Calculated properties

According to ωB97M-V//ωB97X-D3(BJ), the gas-phase dissociation TaCl4(OSiH3)⁺ → TaCl4 + SiH3O⁺ (rearranged) (remark: not checked against measurements) has a 0 K dissociation energy of 0.90 eV.
At the ωB97M-V//ωB97X-D3(BJ) level, the gas-phase dissociation AlMe3(py)⁻ → AlMe2(py) + CH3⁻ (py: pyridine) (remark: not checked against measurements) shows a 0 K dissociation energy of 3.85 eV.
According to ωB97M-V//ωB97X-D3(BJ), the gas-phase dissociation MnH(CO)4⁺ → MnH(CO)3⁺ + CO (remark: not checked against measurements; far from the other functionals; a ground state's spin is unsure) has a 0 K dissociation energy of 0.39 eV.
At the ωB97M-V//ωB97X-D3(BJ) level, the gas-phase dissociation Ru(acac)(CO)2⁻ → Ru(CO)2 + acac⁻ (acac: acetylacetonato) (remark: not checked against measurements) shows a 0 K dissociation energy of 3.43 eV.